| crystal | symmetry | system | theory | remark | result | measured |
|---|---|---|---|---|---|---|
| NaCl-type YSb | - | - | CHGNet 0.3.0 (machine-learned potential) | - | Voigt–Reuss–Hill shear modulus 10.94 GPa; VRH Young's modulus 30.70 GPa; elastic modulus C11 82.12 GPa; elastic modulus C12 38.25 GPa; elastic modulus C44 6.59 GPa; isotropic Poisson ratio (VRH) 0.403 | - |
| Mn6SnGeC2 | P4/mmm | (001) plane strained biaxially by -4.5% | PET-OMat-S (machine-learned potential) | - | atomic volume 10.8 Å^3/atom | - |
| Sr2ScTaO6 | Amm2 | lattice fixed to that of Ba2ScTaO6 | PBE | - | calculated bandgap 2.23 eV | - |
| Ba2PbHfO6 | Fm-3m | - | PBE | doubtful | hole effective mass m_h* harmonically averaged over directions 1.234 m₀ | - |
| CoPtCu4 | R-3m | - | WC | - | magnetic moment per atom 0.30 μB per atom | - |
| LiCoP2O7 | P1 | - | r2SCAN | - | magnetic moment per atom 0.00 μB per atom | - |
| Hf2PdH2 | I4/mmm | +3% biaxial strain in the (001) plane | PBE | - | strain component in the direction normal to (001) -4.521 % | - |
| Li12Mg16Eu | I-43m | - | PBE+U | - | atomic volume 21.9 Å^3/atom | - |
| SiGe3O8 | C2 | +2% uniaxial strain parallel to [010] | r2SCAN | - | hole effective mass m_h* harmonically averaged over directions 2.736 m₀; total energy per atom referenced to zero strain 0.480 meV atom⁻¹; uniaxial stress (+ tensile, − compressive) 0.799 GPa | - |
| PbZrO3 | P4mm | ε_biax = -2.25% in the (001) plane, all other strains zero | PBE | - | lowest q = 0 optical phonon frequency ν_opt (minus sign if imaginary) -35.69 cm-1; mean high-frequency relative permittivity 6.114 | unstrained PbZrO3 (Pbam): electronic permittivity 4.8 |
| ZrSiC2 | P63mc | -1.2% biaxial strain in the (0001) plane | PBE | - | calculated lowest direct bandgap 0.863 eV | - |
| InGaSb2 | Cm | Cm ordering, 54% unlike pairs | rSCAN | doubtful: it includes the strain energy of another functional's geometry | E_f -0.22 eV per atom | - |
| PtAg3 | Pnnm | - | vdW-DF-cx | doubtful: it includes the strain energy of another functional's geometry | E_f 0.02 eV per atom | - |
| Y3Sc2GaN6 | P3m1 | (11-20) plane strained biaxially by +0.8% | PBEsol | doubtful: the gap is so narrow that the bands may be inverted | hole effective mass m_h* harmonically averaged over directions 0.565 m₀ | - |
| K2SeBr6 | Fm-3m | under uniaxial strain of +2% in the [111] direction, other dimensions fixed | GLLB-SC | - | calculated bandgap 3.04 eV | - |
| TaNbC2 | P-3m1 | - | PET-OMAD-S (machine-learned potential) | - | E_f -0.35 eV per atom | - |
| BaSr2MgGe2O8 | P-3m1 | - | SevenNet-0+D3(BJ) (machine-learned potential) | - | Voigt–Reuss–Hill shear modulus 53.15 GPa; VRH Young's modulus 134.4 GPa; elastic modulus C11 155.4 GPa; elastic modulus C12 59.50 GPa; elastic modulus C13 48.38 GPa; elastic modulus C33 245.3 GPa | - |
| CaPbTi2O6 | P4/mmm | - | PBE | - | atomic volume 12.1 Å^3/atom | - |
| OsFe3B4 | Pm | (001) plane strained biaxially by +2% | r2SCAN | - | magnetic moment per atom 0.76 μB per atom | - |
| TaMoC2 | R-3m | +1.2% biaxial strain in the (10-10) plane | PBEsol | - | calculated bandgap 0.00 eV | - |
| Rb2PbCl6 | Fm-3m | - | GW (G0W0@PBE) | - | calculated lowest direct bandgap 2.871 eV | - |
| NiMo | P4/mmm | - | PBEsol | - | bulk modulus K 262 GPa | - |
| Si2CO2 | I-4m2 | - | MACE-MPA-0+D3(BJ) (machine-learned potential) | doubtful: it relaxed to a cell whose proportions differ from the given one's by over 8% | Voigt–Reuss–Hill shear modulus 35.93 GPa; VRH Young's modulus 93.37 GPa; elastic modulus C11 306.0 GPa; elastic modulus C12 -9.12 GPa; elastic modulus C13 22.36 GPa; elastic modulus C33 95.45 GPa | - |
| Ti8Al2C3N3 | P3m1 | - | PBE | - | DOS within ~0.4 eV of E_F 0.436 states/eV per atom | - |